First-principles data

compound, system, method, remark, initial-state O 1s binding-energy shift (relative to its element's mean in the defect-free film) [eV], initial-state O 1s binding-energy shift (relative to the same atom without the defect) [eV]
amorphous InGaZnO4 of low density (5.24 g/cm³), "O atom (bonded to 2 In and 1 Ga; 3.17 Å from the defect) at an O vacancy (charge 0; the missing O was bonded to 1 In, 1 Ga and 1 Zn; nearest metals Zn at 1.7 Å, In at 1.7 Å, Ga at 2.8 Å, In at 3.1 Å and Ga at 3.3 Å)", r2SCAN, not checked against measurements; a learned potential made the glass; with the core hole its sign may differ, 0.47, 0.11